Calculated properties

* ZrB2/AlGaN2 (0001) Schottky junction: r2SCAN energy per unit interface area 0.47 J/m^2
* CaF2 (111) (Fm-3m)/CeO2 (111) (Fm-3m): r2SCAN+rVV10 with HSE06 band edges VBM of CaF2 relative to CeO2 -2.48 eV, CBM of CaF2 relative to CeO2 3.53 eV
* crystalline Pt3Ta on amorphous ZrO2: r2SCAN (remark: a learned potential made the glass; this method failed its lab check) Φm,eff 4.485 eV
* CuZn (110)/MgSiN2 (010) (β-NaFeO2 structure) interface: r2SCAN+rVV10 with HSE06 band edges n-SBH 2.97 eV
* Re (0001)/In2O3 (0001) (corundum structure) interface: r2SCAN+rVV10 (remark: this method failed a lab check: a work of adhesion's change between two substrates) ideal work of separation 1.87 J/m^2, W_adh (upper limit 2 × metal surface energy) 1.87 J/m^2, Young's contact angle 115 °
* Nb3Rh on β-Ga2O3(001): r2SCAN energy per unit interface area -0.35 J/m^2
* I4/mmm Na2HgO2(001) on R-3m NaTmS2(0001): r2SCAN+rVV10 ideal work of separation 0.58 J/m^2, minimum atom–atom distance between film and substrate 2.16 Å, interfacial dipole 0.40 eV
* film of ScAl3N4 (010) (Cm) on Pt (111) (Fm-3m): r2SCAN+rVV10 (remark: an idealized interface; this method failed its lab check) relaxed-ion inverse interface capacitance -0.2 m²/F, relaxed-ion interfacial contribution to the equivalent oxide thickness -0.1 Å
* crystalline Zr3Nb on amorphous ZrO2 with 4.5 O/nm² between them: r2SCAN (remark: a learned potential made the glass; this method failed its lab check) Φm,eff 3.542 eV
* film of PbSe (110) (Fm-3m) on Mg2PN3 (100) (Cmc2_1): r2SCAN+rVV10 ideal work of separation 0.78 J/m^2, minimum atom–atom distance between film and substrate 2.38 Å, interfacial dipole 1.11 eV
* film of TiB2 (10-11) (P6/mmm) on CdSe (110) (F-43m): r2SCAN+rVV10 (remark: this method failed a lab check: work of separation) ideal work of separation 1.38 J/m^2
* Sc (0001)/Sc-terminated ScB2 (0001) (aluminium diboride structure) interface: r2SCAN+rVV10 ideal work of separation 2.79 J/m^2, W_adh (upper limit 2 × metal surface energy) 2.79 J/m^2, interfacial distance 2.89 Å
* Cm ScAl3N4(010) [wurtzite (11-20)] on F-43m GaP(110): r2SCAN+rVV10 ideal work of separation 1.26 J/m^2, minimum atom–atom distance between film and substrate 1.75 Å, interfacial dipole -1.39 eV
* 1L ZrS3 supported on Td-MoTe2: r2SCAN+rVV10 work of adhesion W_adh for rigid separation 0.275 J/m^2, interlayer distance 3.369 Å, WF of the contact 4.704 eV, VL shift on addition of the two-dimensional layer 0.162 eV
* film of La10Si8O3 (10-10) (P6/mmm) on ScPd3 (111) (Pm-3m): r2SCAN+rVV10 ideal work of separation 2.82 J/m^2, minimum atom–atom distance between film and substrate 2.44 Å, contact potential -1.56 eV
* Al0.25Ga0.75As0.8125P0.1875/In0.3125Al0.375Ga0.3125As0.8125P0.1875 heterojunction, strained to GaAs (110): HSE06+SOC CBM of In0.3125Al0.375Ga0.3125As0.8125P0.1875 relative to Al0.25Ga0.75As0.8125P0.1875 -0.055 eV, VBM of Al0.25Ga0.75As0.8125P0.1875 relative to In0.3125Al0.375Ga0.3125As0.8125P0.1875 -0.031 eV, theoretical Eg(Al0.25Ga0.75As0.8125P0.1875) 1.742 eV, theoretical Eg(In0.3125Al0.375Ga0.3125As0.8125P0.1875) 1.655 eV